Calculations on copper incorporated on the nickel sublattice (Cu_Ni) in TiNiSi₄ (P4/mmm, #123) (site fraction 1/4) with r2SCAN yield a N(E) within ~0.4 eV of EF of 0.286 states/eV per atom.